DFT results

When the recoil ejection of F from the surface of initially bare cubic TaN(100), then modified (N replaced by 3 F: 1.3 per nm²) (outermost F coordinated to 1 Ta of the surface, kicked straight out along the normal, lateral cell area 0.77 nm², 0 K) is calculated with r2SCAN, the interatomic distance in the F–Ta bond to the surface before momentum transfer is 1.92 Å, the atoms-in-molecules (AIM) charge on the kicked F before the impulse is -0.69 e and the mean Bader charge ⟨q_Ta⟩ of its bonding partners before the recoil is 2.27 e.